DFT results

## orthorhombic Ba2YGaS5 [Cmc2_1, No. 36], biaxial ε∥ = -0.5%, (010) plane
HSE06 results
theoretical band gap Eg: 2.75 eV

## YScAlN3 [P21], on the lattice of YGaAlN3
PBE results
theoretical min. direct gap: 2.649 eV